RuCoNiAl [F-43m], (110) surface, 8.1 Å film by DFT-PBEsol -> workfunction 4.75 eV